Computed values

Compound  Symmetry  System  Functional  Remark  Result
N at the grain boundary of a Σ3 (112)[11̄0] symmetric tilt bicrystal of fcc Cu  -  interstitial solute, N/A = 3.19 nm⁻²  PBEsol + Landauer transport  the same calculation in r2SCAN missed its lab check on pure metals' clean boundaries; may not be converged  ΔRA relative to the clean boundary 0.504 fΩ m²; specific resistance 0.608 fΩ m²; 1 − T̄ (T̄ = mean electron transmission probability) 40.7 %; Landauer conductance per unit area 0.6696 ×10¹⁵ S/m²
V_O defect in amorphous InGaZnO₄  -  168-atom cell, configuration 8  HISS + transition-state theory with r2SCAN prefactors  a learned potential made the glass; not checked against measurements; corrected for the glass's own relaxation; a lower path may be missing  log10 of the defect diffusion coefficient in cm²/s for charge state +2 at 100 °C -24.6; log10 of the defect diffusion coefficient in cm²/s for charge state +2 at 200 °C -19.5; log10 of the defect diffusion coefficient in cm²/s for charge state +2 at 300 °C -16.3; log10 of the defect diffusion coefficient in cm²/s for charge state +2 at 400 °C -14.0
bond scission in CH₃NCH₂* yielding CH₃NCH* + H* on Si-terminated HfSi(210) (axes chosen so that b < c < a)  -  -  RPBE//rev-vdW-DF2  -  activation energy from the adsorbed reactant 0.65 eV; transition-state energy referenced to the vapour-phase reactant 0.01 eV
bare (100) face of TiN  -  reaction aniline → C6H6N* + H* (by C-H scission, on the surface's metal atoms), simulation cell cross-section 1.16 nm²  optB88-vdW//r2SCAN+rVV10  not checked against measurements  ΔE_r for forming the adsorbed products from the non-interacting reactants, with the surface annealed -0.39 eV
amorphous SiO2 with 4.1 OH per nm²  -  etch step (*O)2SiF2 + HBr(g) → (*O)SiBrF2 + *OH (HBr breaking the Si-O back bond; once the site has reacted with 1 HF), at the Si that starts bonded to F at 1.57, F at 1.58, O at 1.60 and O at 1.61 Å, whose 1.61 Å bond breaks, 1.45 nm² cell  RPBE//r2SCAN+rVV10  r2SCAN+rVV10 missed its lab check on barriers; one patch of a glass that a learned potential made; one site of one small amorphous model; the surface is metastable, as it has a lower form  activation energy from the adsorbed state 1.34 eV; energy of the transition state with respect to the infinitely separated reactants 1.34 eV; backward barrier 1.22 eV
the gas-phase ion-pair formation e⁻ + HfF2(OH) → HfF2⁺ + OH⁻ + e⁻  -  -  PBE0-D3(BJ)//ωB97X-D3(BJ)  not checked against measurements  thermochemical reaction threshold ΔE(0 K) 11.54 eV
reaction of TiF₄ with HCOOH to form Ti(HCOO)F₃ and HF in the gas phase  -  -  ωB97X-D3(BJ)  -  Ti–F bond distance (reacting bond, first reactant) 1.74 Å; MBO of the reacting Ti–F bond in reactant 1 0.98; net charge on the Ti atom in reactant 1 by Hirshfeld partitioning 0.84 e; internuclear distance of the reacting H–O bond in the second reactant 0.97 Å; Mayer bond index for the H-O bond that reacts in the second reactant 0.95
dissociation of adsorbed CH₃CCH into CH₂CCH* and H* on Si-terminated NiSi₂(111)  -  -  harmonic transition-state theory on r2SCAN+rVV10//rev-vdW-DF2  the same calculation in rev-vdW-DF2 missed its lab check on barriers  log10 k_f(200 °C) in s⁻¹ 2.6; log10 k_f(300 °C) in s⁻¹ 4.3; log10 k_f(400 °C) in s⁻¹ 5.6; common logarithm of the rate constant of the back reaction in s⁻¹ per site, at 300 °C and unit coverages 6.5; base-10 logarithm of the reactive sticking coefficient at 300 °C 0.0
rutile TiO2 with 1 Zr for Ti in 8 formula units  -  (110) film clamped to the lattice of RuO2, space group P1, the ideal rutile cell's axes a ≤ b  r2SCAN+rVV10  not checked against measurements; functionals give different space groups; for one orientation of the dopants; the cell is polar, so this may be a frozen ferroelectric's response; undoped rutile TiO2 comes out much too soft; includes local shifts around the defects  ionic polarisation using formal charges 4.0 μC cm⁻²
electron-induced heterolytic cleavage Hf(O)H → HfH⁺ + O⁻ in the gas phase  -  -  B2GP-PLYP-D3(BJ)//ωB97X-D3(BJ)  not checked against measurements  thermochemical reaction threshold ΔE(0 K) 13.32 eV
S substituting for Si at the coincidence interface of tetragonal WSi2(110) with Ta-terminated WC-type TaN(0001)  -  one solute atom per 0.71 nm², matched at 4:9 surface cells, rotated by 0.2°, TaN strained by 3.1% and 2.3%  DFT (r2SCAN)  not checked against measurements; an idealized interface, with no sites tried inside the TaN  impurity segregation energy at the most favourable site with respect to a substitutional lattice site in bulk WSi₂ (negative = exothermic) -1.37 eV
amorphous In-Ga-Zn oxide (In:Ga:Zn = 3:1:1)  -  O atom (neighbours In at 2.06 Å (which has 5 O), In at 2.09 Å (5 O), In at 2.15 Å (5 O)), defect-free, quenched sample 1, 1 eV broadening, energy scale calibrated to ZnO's measured peak  LAK with a full core hole on r2SCAN geometries  not checked against measurements; a learned potential made the glass  cross section at the 1st of 2 maxima in the O K-edge NEXAFS spectrum 1.02 Mb; absolute height of the 2nd of 2 peaks in the oxygen K-edge absorption spectrum 0.44 Mb
aqueous Si-N acid hydrolysis of Si(NHSiH₃)₃-NH₂ (SiN cluster model) with H₃O⁺  -  3 added explicit waters, c(etchant) = 1 mol/L, along the associative path  LC-ωPBE-D3(BJ)/SMD//B3LYP-D4  this method missed its lab check; the change with temperature is unreliable; ωB97M-V's Si-N barriers are far below those from measured etch rates  log10 of the Eyring rate constant per bond (s⁻¹) at 80 °C and 1 M etchant 7.9; log10 of the Eyring rate constant per bond (s⁻¹) at 160 °C and 1 M etchant 7.6
fluorinated (1̄11)-oriented slab of monoclinic ZrO₂ with 18.0 × 10¹⁴ fluorine atoms per cm²  -  ligand transfer F* + Ga(NMe2)3 → NMe2* + GaF(NMe2)2, which hands NMe2 to a top Zr atom (originally bonded to 5 F and 3 O), 1.33 nm^2 surface supercell  HSE06-D3(BJ)//r2SCAN+rVV10  r2SCAN+rVV10 missed its lab check on barriers; a higher saddle may lie on the way; a lower path may exist; the starting site has a lower form; the surface is metastable, as it has a lower form  activation energy from the adsorbed state 0.48 eV; E_TS − E_separated reactants -0.72 eV; reverse activation barrier relative to the adsorbed products 0.68 eV; effective barrier including desorption, defined as the largest rise from any state to a later state 1.61 eV
gaseous GeH2(AsH3)  -  name: (arsine)dihydridogermanium  binary-encounter-Bethe (BEB) theory on Hartree-Fock orbitals with an ωB97M-V threshold  not checked against measurements  Maxwellian EII rate coefficient at kT_e = 2 eV 7.5e-16 m³/s; Maxwellian EII rate coefficient at kT_e = 3 eV 4.5e-15 m³/s; Maxwellian EII rate coefficient at kT_e = 5 eV 2.3e-14 m³/s; Maxwellian EII rate coefficient at kT_e = 10 eV 9.3e-14 m³/s
thermal ALD of Mo on Mo(110) using MoOCl₄ and CH₃CH₂OH  -  doses: 10 Pa for 2 s then 100 Pa for 10 s, with 5 s purges  a mean-field microkinetic model on rev-vdW-DF2 (worse than guessing on published processes)  this model missed its lab check; saturation is unsure, as dense layers rebuild the surface; no growth of Mo, with solid MoO2 favoured; that may be false, as this functional puts deposition too far uphill  net Mo GPC at 200 °C 0.00 atoms/nm²; net Mo GPC at 300 °C 0.00 atoms/nm²; net Mo GPC at 400 °C 0.00 atoms/nm²
gas-phase dissociation SnMe3(dmp) → SnMe2(dmp) + CH3  -  dmp: 3-dimethylaminopropyl  ωB97M-V//ωB97X-D3(BJ)  not checked against measurements  BDE(0 K) 2.94 eV
dimerized Si(100)-(2×1) with one terminal Si-H bond per dimer atom  -  etch step (*Si)2(*SiH)SnF + HF(g) → (*Si)2SnF2 + *SiH2 (HF breaking the Sn-Si dimer bond; Sn in place of the reacting Si atom), supercell cross-section 1.18 nm²  r2SCAN+rVV10  -  Sn-F distance at the transition state (a bond that the reaction forms) 2.21 Å; Si-H distance at the transition state (a bond that the reaction forms) 1.97 Å; scissile F–H bond length in the transition structure 1.08 Å; scissile Sn–Si bond length in the transition structure 3.21 Å; lower limit for the imaginary reaction-coordinate frequency of the activated complex 361 1/cm
WCl₅⁻ + H₂O channel of dissociative attachment to WCl₅(OH₂) in the gas phase  -  -  ωB97M-V//ωB97X-D3(BJ)  not checked against measurements  thermochemical reaction threshold ΔE(0 K) -2.93 eV
(Sc_Al, V_N) defect pair at the 180° domain wall parallel to (213̄0) in hexagonal wurtzite AlN  -  IDB* structure, kink-kink separation 2.5 cells, kink-mediated wall motion using the existing kinks, charge q = +1, defect at (0.333, 0.667, 0) + (0.333, 0.667, -0.5) in nonpolar-parent fractional coordinates, areal density 1/(82 Å²) on the wall  r2SCAN on r2SCAN+rVV10 geometries  not checked against measurements; uncorrected for its images' field, which can attract the wall  energy barrier for the domain wall to step through the defect in the easier direction 0.594 eV; barrier to the wall stepping through the defect in the less favorable direction 0.634 eV; overall activation energy for the domain wall to cross the defect, easier direction 1.357 eV; highest overall energy barrier for domain-wall motion past the defect in the harder direction 1.499 eV
the reaction MoO(NH2)Cl3* + H* → MoO(NH2)Cl2* + HCl* on Mo/N-terminated β-Mo2N(001)  -  -  RPBE//rev-vdW-DF2  this method puts whole depositions too far uphill  reaction energy at infinite separation of the adsorbed species 1.17 eV
pair of neutral Mn and Hg atoms in vacuum  -  μ < 0 if Hg is δ−, lowest-energy electronic solution found  scalar-relativistic r2SCAN  -  dipole moment at a separation of 2.2 Å 1.18 D; dipole moment at a separation of 2.4 Å 1.01 D; dipole moment at a separation of 2.6 Å 0.77 D; dipole moment at a separation of 2.8 Å 0.51 D
pseudomorphic zinc on a bare TiC (100) surface  -  -  r2SCAN+rVV10  this method missed its lab check on wetting  film growth energy per atom for ML 1 with unstrained bulk metal as the reference (negative sign = wetting) 0.13 eV; film growth energy per atom for monolayer 2, referenced to the relaxed bulk metal -0.10 eV; film growth energy per atom for monolayer 3, referenced to the relaxed bulk metal -0.03 eV; first-monolayer wetting energy per unit area relative to the bulk metal (negative = wetting) 0.23 J m⁻²; binding energy per atom of the first monolayer relative to free atoms (positive = bound) 1.55 eV
transition state 2 for aqueous-phase rupture of the Si–O bond by F⁻ in a Si(OH)₃-OSi(OSiH₃)₃ cluster representing SiO₂  -  3 further explicit waters, etchant at 1 mol/L, associative path; at this point: Si-O breaks  ωB97M-V/SMD//B3LYP-D4  -  Wiberg bond order between the central Si and the leaving O 0.23; IAO partial charge of the central Si 1.94 e; q_IAO(leaving O) -1.03 e
TaN(100) (cubic, clean, distorted)  -  surface Ta atom (bonded to 5 N, and to O of the adsorbate; 0.6 Å below the adsorbate-free surface's top heavy atom; one of 2 alike) beside intact adsorbed acetic acid, adsorption density 0.65 nm⁻²  r2SCAN ΔSCF on r2SCAN+rVV10 geometries  its lab check passed, but had no case like this; the thin slab distorts; the surface is metastable, as it has a lower form; the slab is probably too thin, so it may be 0.4 eV off; at best metastable, as a reacted form is lower  Ta 4f7/2 binding energy shift relative to the substrate peak -0.05 eV; initial-state component of the Ta 4f7/2 binding energy shift with respect to the substrate line -0.23 eV; relaxation contribution to the Ta 4f7/2 chemical shift with respect to the substrate peak 0.18 eV
wurtzite GaN  -  nearest-neighbor P_N–Hᵢ pair, charge -1, atom: N with 4 Ga at 1.91 to 1.99 Å, 2.4 Å from the defect  r2SCAN ΔSCF  such values missed their lab check  N 1s core-electron binding energy shift (ΔCEBE) relative to the pristine lattice -0.93 eV; initial-state term of ΔE_B(N 1s) (defective minus perfect crystal) -0.88 eV; final-state contribution to the N 1s core-level shift relative to the perfect crystal -0.05 eV
reaction of adsorbed H₂ with adsorbed F to give adsorbed HF and adsorbed H on the Si-terminated (110) surface of Mo₃Si  -  -  harmonic transition-state theory on RPBE//rev-vdW-DF2  -  200 °C forward rate constant per site at unit coverages, log10(k/s⁻¹) -0.4; 300 °C forward rate constant per site at unit coverages, log10(k/s⁻¹) 1.8; 400 °C forward rate constant per site at unit coverages, log10(k/s⁻¹) 3.4; common logarithm of the rate constant of the back reaction in s⁻¹ per site, at 300 °C and unit coverages 11.8
an isolated pair of neutral Se and Pt atoms  -  lowest electronic state found, relative to the separate atoms  scalar-relativistic MP2  not checked against measurements; lacks spin-orbit coupling, which matters here  pair potential V(r) at r = 1.8 Å -1.159 eV; pair potential V(r) at r = 2 Å -3.798 eV
P42/nmc tetragonal ZrO₂, Ba on 3.12% of cation sites, compensating O vacancies on 1.56% of O sites  -  Zr₃₁BaO₆₃ SQS supercell, one configuration, matched to the polar phase's (111) plane at +2% biaxial strain, own lowest-energy orientation  r2SCAN+rVV10  the tetragonal cell is distorted, and is tetragonal only on average  average Bader charge of Ba 1.54 e; average Bader charge of Zr 2.69 e; average Bader charge of O -1.35 e
SiF₃CH₃ adsorbed on the Si-terminated (101̄1) surface of hexagonal MoSi₂  -  -  detailed balance with unit sticking on rev-vdW-DF2  this method missed its lab check on binding energies  log10 k_des(200 °C) in s⁻¹ 12.7; log10 k_des(300 °C) in s⁻¹ 13.0; log10 k_des(400 °C) in s⁻¹ 13.3
tetragonal TiAl₃  I4/mmm  point defect Ti_Al, Wyckoff position 2b (Al), D0_22 phase  r2SCAN + defect scattering theory  not checked against measurements  Δρ_0,avg/c in the dilute limit 7.25 μΩ cm per at.%; dρ_0,a/dc (c → 0) 6.35 μΩ cm per at.%; out-of-plane (c-axis) residual resistivity per at.%, dilute limit 9.05 μΩ cm per at.%
F_O in amorphous In-Zn oxide (In:Zn = 1:5)  -  averaged over sites  DD-PBE0  a learned potential made the glass; not checked against measurements; the sites that gave a value needn't be typical  O vacancy filling energy relative to ½F₂ (q = 0 empty, q = +1 filled, E_F at the CBM, negative if exothermic) -4.34 eV; O vacancy filling energy relative to ½F₂ (q = +2 empty, q = +1 filled, E_F at the CBM, negative if exothermic) -4.56 eV